r²SCAN predicts that Sb substituting for Mg in chalcopyrite MgSiP2 (I-42d) (1 in 16) (remark: doubtful: the moment doesn't fit the electron count, so bands are partly filled on this k-mesh) has a total magnetic moment per cell of 0.750 μ_B and a maximum spin magnetic moment on a single atom of 0.176 μ_B.
HSE06+D3(BJ) gives BiGaSnTe (R3m) a mean density of states in a window of roughly ±0.4 eV centred on EF of 0.065 states/eV per atom.
HSE predicts that Mg2Si3O8(110) surface (#12) (4.7 Å thick) has an ionization potential (IP) of 8.9 eV.
HISS gives a neutral Cd antisite on the Zn site (Cd_Zn) in ordered Mg0.375Cd0.375Zn0.25O (#12) (periodic cell with 32 atoms) a computed max. energy gap near EF of 3.559 eV and a computed energy separation between the highest filled and lowest empty states of 3.559 eV.
GGA-PBEsol predicts that the (101) surface of TaNbC2 (I41/amd) (4.0 Å film) has a surface energy per unit area of 2.6 J m-2.
GGA-PBEsol gives a Ga dopant on a Zn site (Ga_Zn) (site 3 of 3) in CaZn11 (#141) (1-in-22 replacement) a mean density of states in a window of roughly ±0.4 eV centred on EF of 0.211 states/eV per atom.
GGA-PBEsol predicts that ZrNb4Mn5(110) surface (#123) (4.3 Å thick) has a magnetic moment per atom of 0.6 μB/atom.
GGA-PBEsol predicts that Rb2VF2Br4 (#139) has a magnetic moment per atom of 0.1 μB/atom.
r²SCAN gives a Mg dopant on a Ti site (Mg_Ti) in alpha2-trititanium aluminide (1-in-18 replacement) a substitutional energy of 0.9 eV.
GGA-PBEsol gives a (100) film of ThPd2Ge2 (about 8 Å thick) a vacuum work function of 4.2 eV.
mBEEF gives a neutral Pd vacancy (next to 2 Ag and 10 Pd) in Pd7Ag (Fm-3m) (32-atom cell) a mean density of states in a window of roughly ±0.4 eV centred on EF of 1.290 states/eV per atom.
r²SCAN predicts that CaMg5Ga2 (#71) has a mean density of states in a window of roughly ±0.4 eV centred on EF of 0.350 states/eV per atom.
HSE predicts that ordered In0.4Ga0.2Al0.4P0.6Sb0.4 (#5) has a cell volume per atom of 26 Å³ per atom.
r2SCAN+SOC gives Ca2PtAu (#11) a formation energy from the elements of -0.9 eV atom⁻¹.
HISS gives a Na dopant on a Ta site (Na_Ta) (site 1 of 3) in HfZr2Ta3N6 (#156) (1-in-12 replacement) a mean density of states in a window of roughly ±0.4 eV centred on EF of 0.188 states/eV per atom.
r2SCAN+SOC gives an I dopant on a Te site (I_Te) (3-fold site) in Chevrel-phase Mo3Te4 (1-in-16 replacement) a substitutional energy of -0.4 eV.
HSE predicts that a Cu dopant on a Zn site (Cu_Zn) in Y3Zn (#123) (1-in-8 replacement) has a mean density of states in a window of roughly ±0.4 eV centred on EF of 0.999 states/eV per atom.
HSEsol predicts that MgTl2SiTe2Se2 (#5) (remark: doubtful: it includes the strain energy of another functional's geometry) has an E_mix (ref. MgTl2SiTe4 and MgTl2SiSe4, both I-42m) of 6.199 meV per atom.
r2SCAN+SOC gives Pd4CuSn(010) surface (#12) (8.6 Å thick) (remark: doubtful: it includes the strain energy of another functional's geometry) a surface energy per unit area of 1.5 J m-2.
HSE gives a (101)-oriented slab of Ir3Si (with a thickness of about 11 Å) a vacuum work function of 5.1 eV.
HSE gives the (10-11) surface of Na2ThAs2 (P-3m1) (17.2 Å film) a mean nearest-neighbour distance of 2.862 Å, a film thickness (nucleus to nucleus) of 16.43 Å and a min. internuclear distance of 2.668 Å.
HSE predicts that PtAu4Ag (#36) has a computed band gap of 0.0 eV.
r²SCAN predicts that a (100) film of BaCoNiP2 (about 8 Å thick, with Eu for the outermost Ba) has a vacuum work function of 4.2 eV.
HSE predicts that a C dopant on a B site (C_B) (site 3 of 3) in Ti2B3 (#15) (1-in-30 replacement) (remark: doubtful: it includes the strain energy of another functional's geometry) has a substitutional energy of 0.6 eV.